r2SCAN meta-GGA gives MgNiAs [Pnma] a volume of 14.9 Å³/atom. r2SCAN meta-GGA predicts that BaAu2O2 [I41/amd, no. 141] has a density of 9.76 g/cm³, an energy above competing phases of 73 meV/atom and a cohesive energy of 4.16 eV/atom. r2SCAN meta-GGA gives rock-salt barium oxide [Fm-3m, no. 225] a static permittivity of 59.3. Measurements on BaO (Fm-3m) find a static permittivity of 34 (298 K). r2SCAN meta-GGA gives K2CoH5 [P4/mmm, no. 123] a highest vibration at Γ, without the longitudinal shift of 1785 cm⁻¹, a frequency of the strongest infrared line of 1063 cm⁻¹, a share of the strongest infrared line in the strength of all of 58 %, a strength of the strongest infrared line of 6892 km/mol per formula unit and a strength per volume of all the infrared lines of 106.19 km/mol per Å³.